Relaxed structures from a DFT study of a free-standing (111) film of 3 cation layers cut from polar orthorhombic (Pca21) ZrO2; polar axis c, 1×2 cell, with 1 × (O²⁻ added on the positive face and O²⁻ taken off on the negative face) per 92 Å² cell

They can include metastable forms, forms that only their symmetry keeps from distorting, and reference structures, such as a clean host or a free molecule. Many lattices were held, and may come from another functional. Learned potentials proposed many of the starting structures, and made any amorphous part.

A film (48 O and 24 Zr atoms), relaxed in r2SCAN+rVV10:
72
Lattice="7.1749 0 0 7.1432 12.7555 0 0 0 22.4" pbc="T T F"
O 11.867 9.802 7.009
O 1.127 0.003 7.321
O 8.701 5.667 7.449
O 4.383 6.537 7.458
O 12.455 12.357 7.462
O 3.555 2.528 7.605
O 7.303 9.018 7.663
O 6.993 2.574 7.981
Zr 7.048 11.3 8.1
Zr 3.438 4.957 8.249
Zr 5.248 8.262 8.152
Zr 1.833 1.58 8.308
Zr 5.227 1.421 8.363
Zr 8.698 7.713 8.394
Zr 10.941 10.937 8.437
Zr 7.279 4.594 8.59
O 10.323 8.911 8.697
O 3.441 0.26 9.014
O 6.914 6.638 8.989
O 9.046 3.706 9.21
O 5.185 4.406 9.178
O 12.734 10.233 9.315
O 8.705 10.977 9.26
O 6.586 0.148 9.532
O 9.896 6.315 9.636
O 4.738 2.019 10.335
O 5.101 7.842 10.343
O 8.187 8.379 10.333
O 1.667 1.435 10.402
O 7.196 4.597 10.713
O 10.847 11.027 10.709
Zr 3.514 0.411 11.127
Zr 6.967 6.843 11.091
Zr 8.956 10.102 11.141
Zr 5.346 3.699 11.33
Zr 7.235 0.215 11.431
Zr 8.893 3.359 11.361
O 3.415 4.497 11.447
Zr 12.428 9.737 11.365
Zr 10.67 6.71 11.457
O 6.971 10.885 11.488
O 6.969 2.265 11.974
O 10.516 8.731 11.989
O 9.072 12.207 12.112
O 5.217 0.04 12.242
O 5.388 5.89 12.156
O 8.611 6.378 12.215
O 3.064 2.054 12.489
O 6.501 8.378 12.46
O 8.361 3.935 13.261
O 8.72 9.925 13.252
O 11.992 10.307 13.448
O 5.308 3.628 13.466
O 10.6 6.733 13.633
O 7.293 0.337 13.722
Zr 7.092 2.391 14.106
Zr 8.799 5.716 14.193
Zr 10.469 8.869 14.188
Zr 12.524 12.227 14.196
Zr 5.046 5.588 14.253
Zr 8.857 11.663 14.287
O 3.403 0.105 14.444
Zr 3.473 2.368 14.421
Zr 6.866 8.936 14.356
O 8.513 7.799 14.791
O 6.909 5.463 14.943
O 5.201 7.952 14.925
O 5.377 1.561 15.005
O 3.357 4.545 14.963
O 6.915 10.917 15.023
O 1.614 2.16 15.162
O 9.955 10.353 15.391

A film (48 O and 24 Zr atoms), relaxed in r2SCAN+rVV10:
72
Lattice="7.1749 0 0 7.1432 12.7555 0 0 0 22.3" pbc="T T F"
O 9.12 11.001 6.983
O 4.581 6.383 7.332
O 12.372 11.981 7.311
O 3.446 2.816 7.419
O 8.728 5.712 7.409
O 0.448 0.438 7.534
O 7.231 8.8 7.46
Zr 7.264 11.166 7.939
O 6.891 2.761 7.974
Zr 3.497 4.861 8.104
O 10.549 8.86 8.112
Zr 5.516 1.107 8.216
Zr 1.856 1.782 8.244
Zr 5.41 8.03 8.247
Zr 10.629 11.028 8.196
Zr 8.807 7.679 8.253
Zr 7.253 4.649 8.576
O 3.412 0.368 8.746
O 6.949 6.682 8.98
O 5.635 10.028 9.058
O 9.046 3.728 9.186
O 5.154 4.562 9.27
O 8.593 11.163 9.433
O 9.968 6.372 9.527
O 6.244 0 9.652
O 4.717 2.056 10.152
O 8.326 8.424 10.179
O 1.643 1.402 10.293
O 5.117 7.797 10.289
O 10.863 11.016 10.497
O 7.223 4.606 10.681
Zr 3.589 0.426 10.939
Zr 7.034 6.86 11.079
Zr 5.326 3.676 11.218
Zr 12.447 9.773 11.166
Zr 8.983 10.107 11.169
Zr 8.897 3.341 11.315
Zr 0.102 0.177 11.386
O 3.4 4.514 11.437
Zr 10.696 6.678 11.385
O 6.963 10.871 11.503
O 6.983 2.245 11.886
O 10.575 8.743 11.897
O 5.429 5.906 12.102
O 9.165 12.199 12.065
O 5.195 0.06 12.179
O 8.654 6.405 12.161
O 6.558 8.415 12.339
O 3.105 2.031 12.368
O 8.37 3.941 13.193
O 8.757 9.921 13.217
O 11.996 10.327 13.335
O 5.314 3.616 13.388
O 7.308 0.316 13.606
O 10.633 6.74 13.585
Zr 7.1 2.381 14.015
Zr 10.561 8.883 14.112
Zr 12.534 12.209 14.111
Zr 5.071 5.559 14.169
Zr 8.833 5.716 14.154
Zr 8.907 11.684 14.232
Zr 3.504 2.349 14.317
Zr 6.919 8.954 14.262
O 3.432 0.123 14.419
O 8.527 7.788 14.722
O 5.246 7.996 14.836
O 5.411 1.558 14.924
O 3.366 4.532 14.892
O 6.928 5.452 14.877
O 6.948 10.922 14.947
O 1.633 2.128 15.046
O 10.018 10.364 15.317

A film (48 O and 24 Zr atoms), relaxed in r2SCAN+rVV10:
72
Lattice="7.1749 0 0 7.1432 12.7555 0 0 0 22.3" pbc="T T F"
O 12.241 9.933 7
O 8.093 12.539 7.074
O 3.87 2.88 7.383
O 8.741 5.619 7.376
O 4.471 6.455 7.354
O 12.33 12.364 7.499
O 7.323 8.885 7.563
O 6.893 2.562 7.877
Zr 6.881 11.051 7.855
Zr 3.503 4.821 8.1
Zr 5.291 8.158 8.089
Zr 5.034 1.53 8.24
Zr 8.768 7.618 8.285
O 10.407 8.876 8.346
Zr 1.259 1.186 8.395
Zr 10.931 10.952 8.357
Zr 7.326 4.552 8.522
O 3.245 0.334 8.881
O 6.937 6.601 8.902
O 9.05 3.584 9.1
O 8.662 10.864 9.083
O 5.206 4.453 9.234
O 6.839 0.249 9.342
O 12.738 10.243 9.311
O 9.917 6.284 9.545
O 4.726 1.982 10.235
O 5.104 7.833 10.239
O 8.266 8.334 10.221
O 1.622 1.41 10.485
O 7.249 4.589 10.646
O 10.798 11.044 10.558
Zr 3.469 0.428 11.035
Zr 6.985 6.831 10.995
Zr 8.904 10.11 11.011
Zr 8.907 3.363 11.285
Zr 5.353 3.709 11.259
Zr 12.399 9.733 11.299
Zr 7.219 0.216 11.404
O 3.41 4.493 11.399
Zr 10.662 6.691 11.352
O 6.962 10.907 11.397
O 6.904 2.278 11.914
O 10.516 8.738 11.878
O 5.19 0.006 12.136
O 5.401 5.888 12.071
O 8.606 6.378 12.14
O 9.064 12.184 12.054
O 6.514 8.397 12.34
O 3.115 2.059 12.423
O 8.365 3.925 13.188
O 8.708 9.907 13.161
O 5.307 3.651 13.424
O 11.976 10.306 13.36
O 10.594 6.735 13.54
O 7.275 0.34 13.635
Zr 7.074 2.406 14.037
Zr 8.8 5.71 14.117
Zr 10.448 8.858 14.08
Zr 12.499 12.227 14.112
Zr 5.047 5.607 14.179
Zr 8.849 11.645 14.207
Zr 6.874 8.932 14.258
O 3.392 0.095 14.373
Zr 3.469 2.384 14.354
O 8.513 7.797 14.711
O 5.212 7.936 14.811
O 5.362 1.554 14.928
O 3.347 4.561 14.897
O 6.913 5.467 14.87
O 6.902 10.91 14.931
O 1.603 2.156 15.081
O 9.946 10.338 15.3
